Formula; Symmetry; Theory; Bulk modulus [GPa]
Cd2HgSe3; P3m1; DFT-r2SCAN; 51